Computed values

Task: estimate the r2SCAN+rVV10 result for YAgCdCl6 (space group P-31c).
Answer: E_form -1.8 eV/atom

Q: What does DFT-r2SCAN give for Ca1 Ir1 La2 (space group R-3m, no. 166)?
A: The E_form is -0.5 eV/atom.

Task: estimate the DFT-r2SCAN result for Ca2 Cu1 Ni1 (space group Amm2, no. 38).
Answer: E_form -0.1 eV/atom

Task: estimate the r2SCAN+rVV10 result for C16H14CoN8 (space group P21/c, no. 14).
Answer: E_form 0.0 eV/atom